DFT results

cubic Mg$_4$ZnCd$_3$Hg$_4$ in P-43m; PET-OMAD-S (machine-learned potential); c$_{11}$: 44.44 GPa; c$_{12}$: 45.55 GPa; c$_{44}$: 1.09 GPa
cubic Ti$_3$Rh in Pm-3n; DFT (PBEsol) (remark: doubtful: the cell is unstable against strain in DFT); c$_{11}$: 184.2 GPa; c$_{12}$: 151.3 GPa; c$_{44}$: -17.09 GPa
tetragonal Mg$_2$ZrPt$_3$ in P4/mmm; DFT (PBEsol); c$_{11}$: 158.3 GPa; c$_{12}$: 116.8 GPa; c$_{13}$: 125.2 GPa; c$_{33}$: 184.7 GPa; c$_{44}$: 92.88 GPa; intraband plasma frequency ω$_p$ (isotropic average): 5.321 eV
trigonal CaBeZnTe$_3$ in P3m1; PET-MAD-S 1.6 (machine-learned potential) (remark: doubtful: the cell is unstable against strain in DFT); c$_{11}$: 54.52 GPa; c$_{12}$: 28.51 GPa; c$_{13}$: 22.53 GPa; c$_{33}$: 97.03 GPa; c$_{44}$: -79.18 GPa